First-principles data

Cs2Ca2H2ClF3 (Fmmm) by MS0 (remark: doubtful: the cell and its end members may not have kept one structure) -> energy of mixing ΔE_mix (reference states: CsCaHF2 and CsCaHCl2, both in space group P4/mmm) 36.54 meV/atom
CaSbO4(100) surface (#2), 15.4 Å film by LDA (remark: doubtful: it includes the strain energy of another functional's geometry) -> specific surface energy 1.4 J m⁻²
Co3Ni2Ag intermetallic (#187), (11-20) facet, 7.6 Å film by PET-OMat-S (machine-learned potential) -> specific surface energy 1.8 J m⁻²
AlGeP (#156) by MS2 -> calculated widest gap in the density of states around E_F 0.991 eV, calculated ε(lowest unoccupied) − ε(highest occupied) 0.991 eV
CoNiSi2 (P21), (001) surface, 13.3 Å film by r²SCAN -> specific surface energy 1.4 J m⁻²
gallium aluminum antimonide Ga3Al2Sb5 (#5), B replacing Al (B_{Al}), 1 in 8 by HSE -> calculated widest gap in the density of states around E_F 1.288 eV, calculated ε(lowest unoccupied) − ε(highest occupied) 1.288 eV [expt.: Al0.4Ga0.6Sb (alloy, F-43m): band gap = 1.16 eV (300 K, cast ingot, p-type 8.6e17 to 2.8e18 cm-3, optical)]
HfRh6Ge3P (#187) by TM -> density of states within about 0.4 eV of the Fermi energy 0.473 states/eV per atom
PbS2 (Pa-3), (001) surface, 10.3 Å film by mBEEF -> electron affinity 3.2 eV
HfSnSe2Te2 (C2/m), (100) surface, 12.5 Å film by GGA-PBEsol -> electron work function 5.4 eV
Mg4Ru2IrAu intermetallic (#12) by GGA-PBEsol -> mean atomic volume 15 Å³/atom
MgCdHgTe3 (Cm), (010) surface, 6.9 Å film by LDA (remark: doubtful: it includes the strain energy of another functional's geometry) -> specific surface energy 0.4 J m⁻²
Li2MgIrO4 (P2/m), neutral Li vacancy (site 2 of 2), 32-atom cell, from the pure elements by GGA-PBEsol (remark: doubtful) -> defect formation energy 3.5 eV